Formula  System  Functional  Remark  O 1s BE shift (initial state only) vs. mean O BE of the defect-free film [eV]  Initial-state ΔBE(O 1s) vs. the same atom without the defect [eV]
underdense amorphous InGaZnO4 of density 5.24 g/cm³  O atom (bonded to 1 In, 1 Ga and 1 Zn; 3.27 Å from the defect) at an O vacancy (charge 0; the missing O was bonded to 1 In, 1 Ga and 1 Zn; nearest metals Ga at 1.5 Å, Zn at 1.7 Å, In at 2.3 Å, Zn at 3.0 Å and Zn at 3.2 Å)  r²SCAN  not checked against measurements; a learned potential made the glass; the structure isn't a minimum in HSE06; with the core hole its sign may differ  -0.48  -0.06